First-principles data

[r2SCAN] IrAl3 (P63/mmc), Na3As-type structure, in shear on (0001) along [-12-10], other stresses relaxed (remark: past the first instability in r2SCAN): Ir-Al bond length (most elongated bond of this type) under a shear strain of 21% = 3.129 angstrom, Ir-Al bond length (most elongated bond of this type) under a shear strain of 24.5% = 3.206 angstrom, Ir-Al bond length (most elongated bond of this type) under a shear strain of 28% = 3.285 angstrom, Ir-Al bond length (most elongated bond of this type) under a shear strain of 31.5% = 3.372 angstrom, Ir-Al bond length (most elongated bond of this type) under a shear strain of 35% = 3.473 angstrom